{"formula": "cubic HfC (hafnium(IV) carbide)", "sg": "Fm-3m", "case": "ruthenium diffusing by the vacancy mechanism, occupying the Hf lattice site, associated with a missing Hf atom", "xc": "HSE06 on r²SCAN geometries", "remark": "not checked against measurements; a lower path may be missing; a hybrid on so coarse a k-mesh is unreliable in a metal; activation energies built on it missed their lab check", "migration energy for three-dimensional diffusion [eV]": 4.83}